With r2SCAN, we obtain for Cd5ZnS3Se3 (R3) a CBM effective mass of 0.13 mₑ.
Calculations on MgGa3 (Pm-3m, cubic) with r2SCAN yield an average volume per atom of 17.8 Å3/atom.
With PBEsol, we obtain for gupeiite (triiron silicide) (-2.4% uniaxial strain parallel to [110]) a net magnetization of 1.16 Bohr magnetons per atom. When unstrained Fe3Si (D0_3, Fm-3m) is measured, the saturation moment per atom is 1.15 μB (polycrystal, 300 K, MPMS magnetometry).
Calculations on CuP (Cmcm, orthorhombic) with r2SCAN yield an average volume per atom of 14.9 Å3/atom.